[r2SCAN+rVV10] In2Nb4C3 (P-3m1, trigonal): net moment = 0.0 μB per atom
[r²SCAN] Y8AuSc7O16(O2)8 (Cm): energy of formation = -2.9 eV per atom
[BEEF-vdW, on RPBE's structures] Al4Co5Ge2(0001) surface (P-3m1, trigonal), slab: large: adsorption energy of COOH by BEEF-vdW = -0.12 eV, adsorption energy of HCOO by BEEF-vdW = -0.53 eV, adsorption energy of COOH less that of HCOO by BEEF-vdW = 0.41 eV
[r²SCAN] LaTe2 (C2/m): net moment = 0.0 μB per atom